DFT results

crystal & space group & case & functional & specific surface energy [J m-2] \\
\hline
Th & Fm-3m & (110) surface, 7.0 Å film & DFT-r2SCAN & 1.3 \\